compound & symmetry & theory & density of states within about 0.4 eV of the Fermi energy [states/eV per atom] \\
\hline
Pd3In7 & Im-3m & r²SCAN+D3(BJ)-ATM+SOC & 0.240 \\